Simulation summary

According to PBEsol ΔSCF on HSE06 geometries, a Si atom (bonded to 1 O at 1.88 Å and 3 Si at 2.34 to 2.37 Å; 2.5 Å from the defect's centre; 0.8 Å into the Si from the interface) at interstitial H (charge +1; 1.3 Å into the amorphous SiO2 from the interface) in a stack of SiO₂-covered Si(110) (remark: atoms' shifts narrowly missed their lab check; one small model of the interface; the frozen core made Si's shifts 12% too large in test molecules) has a XPS binding-energy shift of Si 2p from the same atom's defect-free value of 0.61 eV, a Si 2p binding-energy shift excluding final-state screening, vs. the same atom with no defect of 0.92 eV and a ΔE_B^final(Si 2p), screening term only, vs. the same atom without the defect of -0.31 eV.